With r2SCAN ΔSCF on r2SCAN+rVV10 geometries, we obtain for a C atom (in C2H6AlO; bonded to 3 H and O) of the adsorbed product of the step O-AlMe2* + H2O2 → O-AlMe(OMe)* + H2O (earlier: AlMe3 monomer binds at O-H and loses Me as CH4) on hydroxylated α-Al₂O₃(0001) slab carrying 15.3 bridging OH groups per square nanometer of surface (adsorbed at an areal density of 0.73/nm²) (remark: its lab check passed, but had no case like this; the product may have lower forms) a core-level C 1s binding energy (from the vacuum level of the adsorbate-free surface, calibrated to one measured line) of 290.49 eV.